Calculated properties

At the hybrid DFT (HSE06) level, the complex formed by a vanadium substitutional on Si and a C interstitial in 4H-carborundum (4H polytype, charge +2, spin 1/2, on the quasi-cubic site of Si, about Cs symmetry, nucleus: C with 2 C at 1.44 to 1.46 Å and 1 V at 1.78 Å, part of the defect, 1.78 Å from the atom with the most spin) shows an A_iso(¹³C) of 20.1 MHz, a dipolar part of the ¹³C hyperfine interaction, (A∥ − A_iso)/2 of 18.7 MHz, a spin-up minus spin-down electron count in the atom's Voronoi cell of 0.192 electrons, an atomic s spin population ρ_s (PAW sphere) of 0.006 electrons and a net p-electron spin within the atom's projector augmented-wave sphere of 0.097 electrons.

According to DD-PBE0 on HSE06 geometries, a substitutional Au atom in cubic carbon in No. 227 (charge +2, spin 1/2, about C3v symmetry, nucleus: C with 3 C at 1.48 to 1.51 Å and 1 Au at 1.90 Å, 3.16 Å from the atom with the most spin, mean of 3 alike) has an A_iso(¹³C) of 3.08 MHz, a dipolar part of the ¹³C hyperfine interaction, (A∥ − A_iso)/2 of 5.23 MHz and a spin-up minus spin-down electron count in the atom's Voronoi cell of 0.041 electrons.